{"formula": "Ba2SrWO6", "sg": "R-3", "xc": "HSEsol", "calculated band gap Eg [eV]": 4.48}
{"formula": "Cr2F5", "sg": "C2/c", "xc": "r2SCAN+U+rVV10", "calculated band gap Eg [eV]": 1.17}